formula; case; functional; remark; result
amorphous Al2O3 with 7.2 OH per nm²; "surface Al atom (bonded to 4 O, and to O of the adsorbate; 1.8 Å below the adsorbate-free surface's top heavy atom) beside intact adsorbed BuPO3H2, coverage 0.45 per nm²"; HSE06 ΔSCF on r2SCAN+rVV10 geometries; "its lab check passed, but had no case like this; one small patch, and a learned potential made the glass; the surface is metastable, as it has a lower form; its calibration, in a metal, may not carry over"; EB(Al 2p3/2) (adsorbate-free surface E_vac = 0, calibrated to one experimental line) 79.81 eV
AlN(0001) with 3/4 ML of F (1 ML = one per top-layer Al atom); "surface Al atom (bonded to 3 N, and to O of the adsorbate; 1.8 Å below the adsorbate-free surface's top heavy atom; one of 2 alike) beside intact adsorbed MoO2Cl2, surface concentration Γ = 1.00 nm⁻²"; r2SCAN ΔSCF on r2SCAN+rVV10 geometries; "its lab check passed, but had no case like this; the slab has an unscreened polarization field; the slab's own field lowers the top's lines by roughly 0.55 eV against the substrate's; its calibration, in a metal, may not carry over; a bond of the surface opens"; EB(Al 2p3/2) (adsorbate-free surface E_vac = 0, calibrated to one experimental line) 80.22 eV
Al(111) (clean surface); "surface Al atom (bonded to 2 Al, and to 3 F and Cl of the adsorbate; 1.9 Å above the adsorbate-free surface's top heavy atom) beside reacted ClF3 (split into Cl (on Al) and 3 × F (on Al)), surface concentration Γ = 0.91 nm⁻²"; RPBE ΔSCF on r2SCAN+rVV10 geometries; "its lab check passed, but had no case like this; other products may be lower"; "Al 2p3/2 core-level binding energy relative to EF (calibrated against one experimental peak) 74.42 eV; binding energy offset of the aluminum 2p3/2 photoemission peak from the substrate's own peak 1.78 eV"